Calculated properties

According to HSE06, fluorine substituting for oxygen in amorphous InGaZnO$_{4}$ generated with a cooling rate of 270 K/ps (O site originally coordinated by two Zn (1.87, 1.98 Å) and two In (2.08, 2.22 Å), Fermi level at the CBM, relative to ½F$_{2}$ and ½O$_{2}$) (remark: a learned potential made the glass; not checked against measurements; one site in one model) has a ΔE$_{f}$ (charge +1) of -0.50 eV.
At the RPBE//rev-vdW-DF2 level, CH$_{3}$N(C)CH$_{2}$CH$_{2}$N(CH)CH$_{3}$ adsorbed on the Al/Ni-terminated NiAl(110) surface (remark: the same calculation in rev-vdW-DF2 missed its lab check) shows an energy of formation from CH$_{4}$(g), NH$_{3}$(g) and H$_{2}$(g) of 10.00 eV.
According to r²SCAN+rVV10//rev-vdW-DF2, SiH$_{3}$ adsorbed on the Ru(10-11) surface (remark: the same calculation in rev-vdW-DF2 missed its lab check; some starts fell apart, so it may be short-lived) has an energy of formation from SiH$_{4}$(g) and H$_{2}$(g) of -2.95 eV.
According to optB88-vdW//rev-vdW-DF2, CHCC(O)CHCCC adsorbed on the Ir(211) surface (remark: the same calculation in rev-vdW-DF2 missed its lab check) has an energy of formation from CH$_{4}$(g), H$_{2}$O(g) and H$_{2}$(g) of 8.64 eV.
According to RPBE//rev-vdW-DF2, Rh(acac)2 on Rh(111) precovered with 23.5 × 10¹⁴ B atoms/cm² (1.57 nm² cell, acac: acetylacetonate) (remark: the same calculation in rev-vdW-DF2 missed its lab check on clean surfaces; the surface itself rearranges; the layer rearranges into a higher form than its reference, and a lower one may exist; the layer has a lower arrangement that the search missed; the search may have missed a lower arrangement of the layer) has a reaction energy to form it from solid rhodium and gaseous CH$_{4}$, H$_{2}$O and H$_{2}$ of 11.98 eV.
At the rev-vdW-DF2 level, cyclo-CCCHCHCH adsorbed on the Al/Ir-terminated IrAl(110) surface (remark: this method missed its lab check) shows an energy of formation from CH$_{4}$(g) and H$_{2}$(g) of 6.01 eV.
At the RPBE//rev-vdW-DF2 level, CCHC(O)CHCC adsorbed on the Mo(110) surface (remark: the same calculation in rev-vdW-DF2 missed its lab check) shows an energy of formation from CH$_{4}$(g), H$_{2}$O(g) and H$_{2}$(g) of 7.24 eV.
At the r²SCAN+rVV10//rev-vdW-DF2 level, SiH$_{2}$F adsorbed on the Ni/Si-terminated NiSi(111) surface (remark: the same calculation in rev-vdW-DF2 missed its lab check) shows an energy of formation from HF(g), SiH$_{4}$(g) and H$_{2}$(g) of -2.12 eV.
According to RPBE//rev-vdW-DF2, CH$_{3}$CHC adsorbed on the Si-terminated NiSi$_{2}$(111) surface (remark: the same calculation in rev-vdW-DF2 missed its lab check) has an energy of formation from CH$_{4}$(g) and H$_{2}$(g) of 4.18 eV.
At the optB88-vdW//rev-vdW-DF2 level, CH$_{3}$NCH(O)O adsorbed on the Cu(111) surface (remark: the same calculation in rev-vdW-DF2 missed its lab check; some starts fell apart, so it may be short-lived) shows a formation energy referenced to gas-phase CH$_{4}$, NH$_{3}$, H$_{2}$O and H$_{2}$ of 3.84 eV.